First-principles data

Q: What does rev-vdW-DF2 give for Ru_6/ML-WSe2 (ML = monolayer) (most stable configuration found, no reaction with the surface) (remark: the same calculation in r2SCAN+rVV10 missed its lab check; rests on an intact structure that is metastable against reacting with the surface; its magnetic state differs between methods)?
A: The energy to split into adsorbed clusters of 4 and 2 atoms is 4.07 eV.

Task: estimate the PBEsol result for Ru_6 cluster adsorbed on Ru(0001) (most stable configuration found, no reaction with the surface) (remark: the same calculation in r2SCAN+rVV10 missed its lab check; a larger cell may hold a lower, longer shape).
Answer: energy to split into adsorbed clusters of 4 and 2 atoms 1.72 eV